Calculated properties

[r2SCANh] BaVTeO₆ in P3̄1c: net spin moment = 0.00 μB per atom
[vdW-DF3-opt2] Cd₄BeTe₅ in I4̄: net spin moment = 0.00 μB per atom
[HSE] Sr₄Ta₂O₉ in P3̄c1: net spin moment = 0.00 μB per atom
[r²SCAN] TaReSi in P-62m: net spin moment = 0.00 μB per atom